First-principles data

Q: What does HSE06-D3(BJ)//r2SCAN+rVV10 give for the reaction Ge2H6(g) → Ge2H5* + H* (dissociative adsorption) at two top atoms that surface each other across a trough (bare Si and bare Si) on otherwise H-covered Si(110) (1.25 nm² cell) (remark: r2SCAN+rVV10 missed its lab check on barriers; a barrierless path may exist)?
A: The activation barrier (from the adsorbed state) is 0.08 eV, the transition-state energy (relative to the separated reactants) is -0.45 eV, the reverse barrier is 2.41 eV and the overall barrier (largest rise from any state to a later one) is 0.08 eV.

Q: What does HSE06-D3(BJ)//r2SCAN+rVV10 give for the reaction OH* + OctPO3H2 → C8H18O3P* + H2O (OctPO3H2 = octylphosphonic acid) on methylated amorphous SiO2 (a model of SiOCH), with 2.8 Si-CH3 and 1.4 OH per nm² (2.90 nm² cell) (remark: r2SCAN+rVV10 missed its lab check on barriers; one patch of a glass that a learned potential made; the slab may have a lower form)?
A: The activation barrier (from the adsorbed state) is 0.86 eV and the transition-state energy (relative to the separated reactants) is -0.75 eV.